CaZn<sub>2</sub>O<sub>3</sub> [P3m1, trigonal] / r2SCAN+rVV10 / theoretical widest gap in the density of states around E<sub>F</sub> 1.572 eV / theoretical HOMO-LUMO gap 1.572 eV